Computed values

Compound	Space group	Case	Theory	Result
W3Mo2Si10	C2/m	-0.5% uniaxial strain along [001]	PET-OMAD-S (machine-learned potential)	ΔE vs. the undeformed cell 0.363 meV per atom; uniaxial stress σ (positive in tension) -1.788 GPa
ordered Sn<sub>0.4</sub>Ge<sub>0.2</sub>Si<sub>0.4</sub>	R3m, #160	under biaxial strain of +2% in the (0001) plane	DFT-LDA	mean density of states in a window of roughly ±0.2 eV centred on E<sub>F</sub> 0.028 states/eV per atom; ΔE vs. the undeformed cell 9.251 meV per atom; average in-plane stress (tensile positive) 2.850 GPa
NbTiV<sub>2</sub>O<sub>8</sub>	Imm2, #44	-	PW91	calculated E<sub>g</sub> 0.00 eV
V<sub>4</sub>CN<sub>3</sub>	Pm-3m, #221	-3.6% strain applied along the [001] axis	LAK	mean density of states in a window of roughly ±0.2 eV centred on E<sub>F</sub> 0.712 states/eV per atom